Simulation summary

| formula | space group | case | method | result |
|---|---|---|---|---|
| NaAgC2N2 | R-3m | substitutional Cd impurity at the Ag site (Cd_Ag), 1 in 4 | PBEsol | calculated E_gap (HOMO-LUMO) 0.000 eV |
| RbK2H2F | I4/mmm | (1 1 0)-oriented surface, 11.2 Å film | HLE17 | EA 0.84 eV |
| LiNd2O3H | Immm | - | HSE06 | magnetic moment per atom 0.86 Bohr magnetons per atom |
| LiBSe2 | I-42d | - | MACE-MPA-0 (machine-learned potential) | enthalpy of formation -0.55 eV atom⁻¹ |
| W2Se3Te | P2/m | freestanding sheet, 1 layer | r2SCAN+D3(BJ)-ATM | me* 0.38 mₑ |
| Rh5Te8 | P-3m1 | substitutional Se impurity at the Te site (Se_Te) (3-fold site), 1 in 16 | LDA | density of electronic states g(E) within roughly 0.4 eV on either side of the Fermi level 0.579 states/eV per atom |
| Cs2MnF2Cl4 | I4/mmm | (1 0 0)-oriented surface, 6.9 Å film | HISS | maximum site-projected spin moment 2.915 μ_B |
| Y5Ir4In | P4/mmm | (1 1 0)-oriented surface, 7.1 Å film | r²SCAN | surface energy σ 1.30 J/m² |